Simulation summary

Q: What does DFT-PBEsol give for ordered Mg0.5Cd2.5Zn2Sn (I4/mmm)?
A: The volume is 19.7 Å³ per atom.

Q: What does DFT-PBEsol give for Gd3ScO (Pm-3m) (+2.4% biaxial strain in the (001) plane) (remark: not the ground state)?
A: The density is 7.660 g/cm³, the mean distance to the nearest neighbour is 2.618 Å, the shortest distance from Gd to its first shell of neighbours is 2.363 Å, the longest distance from Gd to its first shell of neighbours is 2.471 Å and the strain normal to the (001) plane is -2.071 %.